{"compound": "Ag4Ga2Al3", "space_group": "P3m1", "method": "DFT-r2SCAN", "lightness (L*)": 94, "colour parameter a*": -1, "b* coordinate in CIELAB colour space": 4, "chroma C*": 4}
{"compound": "C21H13ClO", "space_group": "P-1", "method": "DFT-r2SCAN", "r2SCAN-calculated gap in the absence of spin-orbit effects [eV]": 2.02}
{"compound": "BiCu2O4", "space_group": "I41/a", "method": "DFT-HSE06", "computed band gap E_g [eV]": 1.43}
{"compound": "BaPd6Sn4", "space_group": "P-6m2", "method": "DFT-r2SCAN", "Ba 5d projected DOS at the Fermi level (states/eV per Ba atom)": 0.59, "Pd 4d projected DOS at the Fermi level (states/eV per Pd atom)": 0.26, "Sn 5s projected DOS at the Fermi level (states/eV per Sn atom)": 0.051, "Sn 5p projected DOS at the Fermi level (states/eV per Sn atom)": 0.46}